Simulation summary

## amorphous SiO2 with 4.1 OH per nm², reaction O-H* + Hf(MeCp)2Me(OMe) → O-Hf(MeCp)2Me* + MeOH (Hf(MeCp)2Me(OMe) = methoxo(methyl)bis(methylcyclopentadienyl)hafnium) at a full inhibitor layer of (dimethylamino)trimethylsilane (bound by SiMe3(NMe2) + H* → SiC3H9* + C2H7N; 2.8 per nm²), 1.45 nm² cell
r2SCAN+rVV10 results
remark: not checked against measurements; a higher saddle may lie on the way; one patch of a glass that a learned potential made; the slab has a lower form
apparent activation energy relative to the separated reactants: 2.38 eV
reaction barrier from the adsorbed state: 3.08 eV
shift of the transition-state energy by the inhibitor, inhibited less uninhibited surface, each at its best site: 3.19 eV